DFT results

Within LAK, SrCaSi (space group No. 216) is found to have a magnetization M of 0.0 μB per atom.

Within r2SCAN meta-GGA, ReMn3C (space group No. 221) is found to have a magnetization M of 0.0 μB per atom.

Li3Y2InF12 (space group C2/c) was studied in r2SCAN meta-GGA, where its magnetization M equals 0.0 μB per atom.

Ga4Si (space group No. 156) was studied in r2SCAN meta-GGA, where its magnetization M equals 0.0 μB per atom.

ZrFeCo4Al2 (space group No. 123) was studied in r2SCAN meta-GGA (remark: the magnetic order is undecided), where its magnetization M equals 0.8 μB per atom.

HfNb3BiS (space group P4mm) was studied in r2SCAN meta-GGA, where its magnetization M equals 0.0 μB per atom.

RuNbO5 (space group No. 129) was studied in r2SCAN+rVV10 (remark: the magnetic order is undecided), where its magnetization M equals 0.1 μB per atom.

Within r2SCAN+U, ZrV2O6 (space group No. 139) is found to have a magnetization M of 0.0 μB per atom.

Sr3LaWN5 (space group No. 11) was studied in r2SCAN meta-GGA, where its magnetization M equals 0.0 μB per atom.

Ti2WO6 (space group No. 11) was studied in r2SCAN+U, where its magnetization M equals 0.0 μB per atom.

Mg3HfO5 (space group No. 12) was studied in r2SCAN meta-GGA, where its magnetization M equals 0.0 μB per atom.

Within HSE06 hybrid DFT, AgCo2O4 (space group No. 12) (remark: the magnetic order is undecided) is found to have a magnetization M of 0.1 μB per atom.

Fe3InO6 (space group No. 206) was studied in r2SCAN+U, where its magnetization M equals 0.0 μB per atom.

Cs8CrO5(N3)3F (space group No. 5) was studied in r2SCAN meta-GGA, where its magnetization M equals 0.0 μB per atom.

Within r2SCAN meta-GGA, MgCoRh2 (space group Fm-3m) is found to have a magnetization M of 0.9 μB per atom.

Co2HfSnO6 (space group Pna21) was studied in r2SCAN+U+rVV10 (remark: the magnetic order is undecided), where its magnetization M equals 0.0 μB per atom.

Within r2SCAN+U+rVV10, Bi2CuCoO6 (space group No. 87) is found to have a magnetization M of 0.2 μB per atom.

Within r2SCAN meta-GGA, Si3O4 (space group No. 129) is found to have a magnetization M of 0.0 μB per atom.

NiN2O2F4 (space group No. 2) was studied in r2SCAN+rVV10, where its magnetization M equals 0.0 μB per atom.

Si3PCl (space group No. 31) was studied in vdW-DF-cx, where its magnetization M equals 0.0 μB per atom.

Within r2SCAN+rVV10, Y2ZrGeSe6 (space group No. 2) is found to have a magnetization M of 0.0 μB per atom.

La2PdSiO6 (space group No. 2) was studied in r2SCAN meta-GGA, where its magnetization M equals 0.0 μB per atom.

Ba2GaO3 (space group No. 186) was studied in r2SCAN meta-GGA, where its magnetization M equals 0.0 μB per atom.

Within r2SCAN+rVV10, VAg2As2 (space group No. 12) (remark: the magnetic order is undecided) is found to have a magnetization M of 0.0 μB per atom.